rock-salt KBr (Fm-3m) / r²SCAN+U ΔSCF estimate, scaled to measurement / estimated position of the lowest-energy 4f–5d absorption of divalent europium: 3.11 eV
K5AlO4 (potassium aluminum oxide) (I222) / r²SCAN+U ΔSCF, scaled to measurement / estimated position of the lowest-energy 4f–5d absorption of divalent europium: 1.48 eV